First-principles data

amorphous SiO2 with 4.1 OH per nm², reaction [C2H3O2]* + Mo(C6H6)2 → [C2H3O2]Mo(C6H6)* + C6H6 at a full inhibitor layer of acetic acid (bound by AcOH + OH* → C2H3O2* + H2O; 3.4 per nm²), less one molecule per cell,, 1.45 nm² cell, gas at 10 Pa | transition-state theory on r2SCAN+rVV10 (remark: not checked against measurements; from a constrained structure, not a true saddle; one patch of a glass that a learned potential made; the slab has a lower form; with estimated vibrations) | Arrhenius activation energy for reaction from the adsorbed state (250 °C) 1.71 eV | log10 of the prefactor of the reaction from the adsorbed state in s⁻¹ at 250 °C 12.0 | base-10 logarithm of the unimolecular rate constant from the adsorbed state in s⁻¹ at 250 °C -4.5
ZrSiO4 in I41/amd, Ti on Zr's site | r2SCAN with HSE06 band edges (remark: less sure for a partly filled d or f shell; the host's gap may be too narrow; this method missed its lab check) | acceptor ionization energy (0/1-) 4.14 eV | transition level ε(0/1-) measured down from the CBM 2.30 eV
OH⁻ attack on the germanium model cluster Ge(GeH3)(OH)2-H in water with cleavage of the Ge–H bond, 3 further explicit waters, etchant at 1 mol/L, associative path | ωB97M-V/SMD//B3LYP-D4 (remark: this method missed its lab check; ωB97M-V's barriers for Ge and SiGe are far above those from measured etch rates) | overall free-energy barrier ΔG‡ (25 °C, largest climb from the reactants or any earlier minimum) 95.0 kJ/mol | log10 of the pseudo-first-order Eyring rate constant per bond in s⁻¹ at 25 °C and 1 mol/L etchant -3.9 | log_10 of the per-bond second-order Eyring rate constant (M⁻¹ s⁻¹) at 25 °C in the dilute limit -3.9
gas-phase dissociative ionization e⁻ + 4-CF3C6H4NH2 → C7H4F3⁺ (SMILES FC(F)(F)c1cc[c]cc1) + NH2 + 2 e⁻, parent molecule: 4-(trifluoromethyl)aniline | B2GP-PLYP-D3(BJ)//ωB97X-D3(BJ) (remark: this method's mean absolute error is over its lab check's limit) | 0 K thermochemical limit for the reaction 13.15 eV